| Compound | System | Functional | Remark | Emission width at 0 K (electron capture at charge 0) [eV] |
|---|---|---|---|---|
| wurtzite GaN | complex of a substitutional manganese impurity at the gallium site and a vacant gallium site, μ_tot(q = 0) = 5 μB, μ_tot(q = -1) = 4 μB | DD-r²SCAN | the spin is unsure; such values missed their lab check | 0.41 |